* hexagonal MoAl5(11-20) slab [P6322, hexagonal], top layer 3 Al, then Mo2Al4: DFT-r2SCAN outward relaxation of surface Al atoms relative to the slab center -0.03 Å
* orthorhombic Ca3Ag4Ge4(001) slab [Immm, orthorhombic], top layer half a plane of Ca, then CaGe2: DFT-r2SCAN electron work function 2.47 eV
* rhombohedral Ti2AlN(10-11) slab [R3m, rhombohedral], top layer Al, then Ti and, on the other side, top layer N, then Ti: DFT-r2SCAN mean E_surf 2.44 J/m², average isotropic surface stress (positive = tensile) 0.4 N/m
* double perovskite Sr2ScSbO6 [P21/c, monoclinic], strontium vacancy: DFT-HSE06 (remark: further charges may be stable) charge-state transition level (+/2+) referenced to the VBM 0.39 eV, charge-state transition level (+/2+) under the CBM 5.32 eV, charge-state transition level (2−/+) referenced to the VBM 0.90 eV, charge-state transition level (2−/+) under the CBM 4.81 eV
* monoclinic LaCuTeSe(011) slab [P21/c, monoclinic], top layer Cu, then Te, from the bulk band edges: DFT-HSE06 conduction band minimum below the vacuum level 3.72 eV
* CdSiP2 [I-42d], Cd migration by the vacancy mechanism, charge: 2, path: the easiest: HSE06 on a learned potential's paths E_mig 0.77 eV
* orthorhombic Y7In3N2(110) slab [Cmmm, orthorhombic], top layer half a plane of Y, then YN, Y and In: DFT-r2SCAN outward relaxation of surface Y atoms relative to the slab center 0.00 Å
* trigonal AlSiP [P3m1, trigonal], selenium replacing phosphorus, 1b position, fractional coordinates 1/3, 2/3, 0.09: DFT-HSE06 charge-state transition level (0/+) referenced to the VBM 1.61 eV, charge-state transition level (0/+) under the CBM 0.04 eV
* orthorhombic Si2(CN2)N2 [Aea2, orthorhombic], interstitial molybdenum: DFT-HSE06 charge-state transition level (−/0) referenced to the VBM 3.69 eV, charge-state transition level (−/0) under the CBM 2.10 eV, charge-state transition level (4−/3−) referenced to the VBM 5.53 eV, charge-state transition level (4−/3−) under the CBM 0.26 eV
* MnW2Cl10 [C2/c]: r2SCAN+U+rVV10 depth of the monolayer valence band maximum below the vacuum level 6.81 eV, electron affinity (EA) of a single layer 5.96 eV, vertical distance between the top and bottom atoms of a layer 2.98 Å, relaxation strain of the exfoliated layer 0.2 %, basal spacing of the crystal 5.79 Å, nearest atom-pair distance across the interlayer gap 3.57 Å
* Ga4As3P [P-43m], Mg on Ga's site: DD-RSH-CAM charge-state transition level (−/0) referenced to the VBM 0.04 eV, charge-state transition level (−/0) under the CBM 1.78 eV
* BaY2S4 [Pnma], neutral Ba vacancy, Ba-rich: r2SCAN+rVV10 total moment difference (final − initial) 0.0 μ_B
* monoclinic As2SeS2 [P21/c, monoclinic], nitrogen replacing sulfur, Wyckoff position 4e at (0.37, 0.63, 0.38): DFT-HSE06 charge-state transition level (+/2+) referenced to the VBM 0.07 eV, charge-state transition level (+/2+) under the CBM 1.73 eV, charge-state transition level (0/+) referenced to the VBM 0.07 eV, charge-state transition level (0/+) under the CBM 1.72 eV, charge-state transition level (−/0) referenced to the VBM 0.60 eV, charge-state transition level (−/0) under the CBM 1.19 eV
* tetragonal ordered Mg0.5Cd0.5Te [I-42d, tetragonal], vanadium replacing magnesium, at the allowed chemical potentials that minimize its formation energy: r2SCAN+rVV10 with HSE06 band edges formation energy with the Fermi level at midgap 1.13 eV
* mitrofanovite Pt3Te4, Cu as a dilute alloying solute: r2SCAN+rVV10 (remark: it replaces Pt) solution energy at the solubility limit 0.95 eV, solute relaxation volume -1.7 Å³ per solute atom
* monoclinic BaSnO2(010) slab [P21/c, monoclinic], top layer BaSnO, then O, from the bulk band edges: DFT-HSE06 conduction band minimum below the vacuum level 1.59 eV